Simulation summary

[DFT (r2SCAN)] In-Ga-Zn oxide (amorphous, 1:1:4 metal atomic ratio), O atom (bonded to 1 Ga and 3 Zn; 3.81 Å from the defect) at an O vacancy holding one H (charge -1; as H on metal; the missing O was bonded to 4 Zn; nearest metals Zn at 1.9 Å, Zn at 2.1 Å, Zn at 2.1 Å, Zn at 2.8 Å and Zn at 3.0 Å) (remark: such values missed their lab check; a learned potential made the glass; it may ionize in a larger cell; metals trap two of the electrons, and in HSE06 such forms are almost never as stable as charge +1): ¹⁷O quadrupole coupling constant (C_Q) = -1.45 MHz, asymmetry parameter of the nuclear quadrupole interaction = 0.60
[r2SCAN+rVV10] wurtzite AlN with Sr on 4.17% of the cation sites and Sn on 4.17% of the cation sites, stress-free, one quasi-random Al44Sr2Sn2N48 cell: static dielectric constant in the c-plane, strain-clamped = 8.30, static relative permittivity εr along c at constant strain = 10.52
[r2SCAN ΔSCF on r2SCAN+rVV10 geometries] 0.25 ML O(fcc)/Ir(111)-(2×2), Si atom (in Cl2Si; bonded to 2 Cl, and to O and Ir of the surface) of reacted SiHCl3 (split into Cl2Si (on Ir and O), H (on O) and Cl (on Ir)), at a coverage of 0.98/nm² (remark: not checked against measurements; other products may be lower): ΔEB(Si 2p3/2) with Φ of the adsorbate-free surface added, referenced to the Si site bonded to H and 3 Cl in gaseous SiHCl₃ = -2.45 eV, initial-state part of the Si 2p3/2 shift (relative to Si bonded to H and 3 Cl in gaseous SiHCl3, after adding the adsorbate-free surface's work function) = 0.28 eV, final-state (screening) part of the Si 2p3/2 shift (relative to Si bonded to H and 3 Cl in gaseous SiHCl3, after adding the adsorbate-free surface's work function) = -2.73 eV
[hybrid DFT (HSE06)] hexagonal BN, Mo substitutional on B (Mo_B): ZPL (h⁺ capture at q = 0) = 2.92 eV, structural relaxation energy after a defect of charge 0 captures a hole = 0.90 eV, average vibrational quantum for hole capture by a center of charge 0 = 83 meV, classical nonradiative hole-trapping barrier (defect charge 0 before capture) = 1.12 eV, emission maximum assuming radiative hole capture by a center of charge 0 = 2.01 eV, photoluminescence linewidth at 300 K for recombination of a valence-band hole with the defect in charge state 0 = 0.67 eV
[r2SCAN (VASP)] SiC (P63mc), Zr on Si's site at the double Shockley stacking fault (6,2) on (0001), 4H polytype, Zhdanov numbers counted towards the Si face, charge 0, relative to its cubic site in the bulk (remark: not checked against measurements): relative defect energy ΔE at a cubic (k) site 0.9 Å from the fault mid-plane towards the anion-polar face = 0.218 eV, site energy ΔE in a cubic stacking environment, 1.6 Å from the centre of the planar defect towards the cation-terminated face = 0.217 eV, relative defect energy ΔE at a cubic (k) site 3.5 Å from the fault mid-plane towards the anion-polar face = 0.228 eV, site energy ΔE in a cubic stacking environment, 4.1 Å from the centre of the planar defect towards the cation-terminated face = 0.211 eV, site energy at 13.5 Å from the fault center toward the anion face (hexagonal stacking) = 0.251 eV
[harmonic transition-state theory on RPBE//rev-vdW-DF2] reaction cyclo[CH2CH2CH2CHCHCH]* → chd* + H* on Si-terminated C54-TiSi2(111), chd: 1,3-cyclohexadiene: log10 of the forward rate coefficient in s⁻¹ at 200 °C = 4.4, log10 of the forward rate coefficient in s⁻¹ at 300 °C = 6.0, log10 of the forward rate coefficient in s⁻¹ at 400 °C = 7.1, log10 of the reverse rate constant in s⁻¹ at 300 °C, per site at unit coverages = 11.2
[DFT (r2SCAN)] amorphous In-Ga-Zn oxide (In:Ga:Zn = 3:2:1), In atom (neighbours O at 2.06, 2.11, 2.12, 2.13, 2.40 and 2.47 Å; nearest metal In at 3.11 Å; 4.9 Å from the defect) at an O vacancy (charge +1; the missing O was bonded to 2 In and 2 Ga; nearest metals Ga at 1.8 Å, Ga at 1.9 Å, In at 2.2 Å, In at 2.4 Å and Ga at 3.5 Å) (remark: not checked against measurements; a learned potential made the glass; this method's Ga and In couplings were 30 to 70% too small in two measured radicals; the isotropic part lacks core polarization; this form is never the stable one in HSE06): A_iso(¹¹⁵In) = 114 MHz, smallest-magnitude eigenvalue of the In-115 hyperfine matrix = 108 MHz, ¹¹⁵In hyperfine interaction along the principal axis of second-strongest coupling = 108 MHz, principal ¹¹⁵In hyperfine coupling constant of greatest magnitude = 126 MHz
[rev-vdW-DF2] atomic Cl adsorbed on Al/Sc-terminated Al3Sc(111) (remark: this method missed its lab check on binding energies): harmonic free energy of adsorption at 10 Pa and 200 °C = -3.05 eV, harmonic free energy of adsorption at 10 Pa and 300 °C = -2.85 eV, harmonic free energy of adsorption at 10 Pa and 400 °C = -2.65 eV
[PBEsol ΔSCF on r2SCAN+rVV10 geometries] bare Cu(111) slab, surface Cu atom (bonded to 9 Cu, and to Br of the adsorbate; level with the adsorbate-free surface's top heavy atom; one of 3 alike) beside reacted BrF3 (split into Br (on Cu) and 3 × F (on Cu)), at a coverage of 1.14/nm² (remark: its lab check passed, but had no case like this; other products may be lower): Cu 2p3/2 core-level binding energy (CLBE, Fermi-level reference, aligned to one measured peak) = 932.64 eV, Cu 2p3/2 BE shift from the substrate signal = -0.17 eV
[transition-state theory on rev-vdW-DF2//r2SCAN+rVV10] bare W(110), reaction [C2H3O2]* + HfCpCl3 → Cl* + [C2H3O2]Hf(C5H5)Cl2* (HfCpCl3 = trichloro(cyclopentadienyl)hafnium) at a full inhibitor layer of acetic acid (bound by AcOH → C2H3O2* + ½ H2; 7.4 per nm²), 1.48 nm² cell, gas at 10 Pa (remark: not checked against measurements; from a constrained structure, not a true saddle; with estimated vibrations): log10[k(250 °C)/s⁻¹] for the adsorbed precursor state reacting = -33.4
[PBE0-D3(BJ)//ωB97X-D3(BJ)] gas-phase negative ion formation via e⁻ + SeF₅ → SeF₄ + F⁻ (remark: not checked against measurements): thermochemical threshold at 0 K = -1.92 eV
[transition-state theory with Eckart tunneling on ωB97M-V//ωB97X-D3(BJ)] silyl-transfer reaction GaF₃ + SiH₄ → Ga(SiH₃)F₂ + HF in the gas phase (remark: not checked against measurements): base-10 logarithm of the limiting high-pressure rate constant k∞ in cm³ molecule⁻¹ s⁻¹ at 100 °C = -28.3, base-10 logarithm of the limiting high-pressure rate constant k∞ in cm³ molecule⁻¹ s⁻¹ at 200 °C = -25.0, base-10 logarithm of the limiting high-pressure rate constant k∞ in cm³ molecule⁻¹ s⁻¹ at 300 °C = -22.7, base-10 logarithm of the limiting high-pressure rate constant k∞ in cm³ molecule⁻¹ s⁻¹ at 400 °C = -21.1